formula, system, theory, remark, result
"N2O adsorbed on Mo(110), with half a layer of O in threefold hollows (2×1)", "coverage 0.89 per nm², intact", r²SCAN+rVV10, "not checked against measurements; at best metastable, as a reacted form is lower in r2SCAN+rVV10", "adsorption energy, negative when adsorption is favourable -1.10 eV"
clean W(110), "bis(cyclopentadienyl)dihydridomolybdenum adsorbed, 1.13 nm² cell", RPBE//r²SCAN+rVV10, not checked against measurements; the adsorbed molecule has a nearly broken bond, molecular adsorption energy (negative if bound) -2.67 eV